Simulation summary

hexagonal TaN (space group P6̄2m) ((0001)-plane biaxial strain: +1%) was studied in DFT-PBEsol, where its strain energy equals 4.740 meV/atom and its mean biaxial stress (tension positive) equals 6.822 GPa.